Computed values

* otherwise H-covered Si(001)-2×1, reaction SiH3CH3(g) → SiH2CH3* + H* (dissociative adsorption) at neighbouring atoms of two dimers in one row (bare Si and bare Si), 2.36 nm² cell: r2SCAN+rVV10 length of the new Si-Si bond in the product 2.34 Å, length of the new H-Si bond in the product 1.49 Å